First-principles data

Q: What does DFT-HSE06 give for intermetallic ScGa₂ in Cmcm, #63?
A: The lowest zone-center optical phonon frequency (negative if imaginary) is 41.55 cm-1.

Task: estimate the r2SCAN+D3(BJ) result for SnPt3S4Se2Te2 in Cm.
Answer: maximum zone-centre phonon frequency ω_max of the modelled cell 317.2 cm-1 and formation energy referenced to the Pm phases of Pt₂S₂SeTe and Sn₂S₂SeTe -11.23 meV per atom

Task: estimate the LDA (VWN) result for TiMo2Pt in Ama2.
Answer: density of electronic states g(E) within roughly 0.2 eV on either side of the Fermi level 1.012 states/eV per atom

Q: What does rMGGAC give for NaBrF₂ in P6₃/mmc, #194?
A: The calculated direct gap E_g,dir is 2.496 eV.

Q: What does DFT-PBEsol give for Cd₃Zn₂SeSTe₃ in Cm, #8?
A: The conduction-band effective mass is 0.07 m0.

Q: What does GAM give for the cadmium mercury telluride Cd₃HgTe₄ in P4̄3m, #215 (remark: without LO-TO splitting)?
A: The highest optical phonon frequency at Γ is 120 cm-1.

Q: What does PET-OMat-S (machine-learned potential) give for Cd₂Mg₂S₃Se in Pmm2, #25?
A: The E_f is -1.0 eV atom⁻¹.

Q: What does DFT (LDA) give for PbSnSSe in C2/m, #12 (remark: without LO-TO splitting)?
A: The highest optical phonon frequency at Γ is 203 cm-1.

Task: estimate the r2SCAN+D3(BJ) result for Ir₄SO₃Cl₄ in P3m1, #156 (remark: doubtful: the cell and its end members may not have kept one structure).
Answer: formation energy referenced to the P3m1 phases of IrSCl and IrOCl 12.73 meV per atom

Q: What does DFT-HSE06 give for the cadmium mercury zinc selenide CdHgZn₂Se₄ in P3m1, #156?
A: The E_f is -0.7 eV atom⁻¹.

Task: estimate the r2SCAN+D3(BJ) result for MgAlBF₈ in Cm, #8.
Answer: volume 13 Å³/atom

Q: What does Stillinger-Weber (force field) give for ZnHg4SSeTe3 in Cm?
A: The incompressibility is 50 GPa.